Calculated properties

tetragonal ordered Zr0.75Ti0.25N (space group I4/mmm)
functional: DFT-r2SCAN
ΔH_f: -1.9 eV/atom

rhombohedral PbMg2N (space group R-3m)
functional: DFT-r2SCAN
ΔH_f: -0.6 eV/atom

trigonal ordered CuSn0.5Si0.5Se2 (space group P3121)
functional: r2SCANh
ΔH_f: -0.4 eV/atom

orthorhombic CuSi2O5 (space group Pnma)
functional: DFT-HSE06
ΔH_f: -2.4 eV/atom